cubic MgPb3Se4 (Pm-3m, no. 221) was studied in DFT-PBE (remark: doubtful: it includes the strain energy of another functional's geometry), where its mixing enthalpy with respect to Fm-3m PbSe and Fm-3m MgSe equals 84.15 meV atom⁻¹.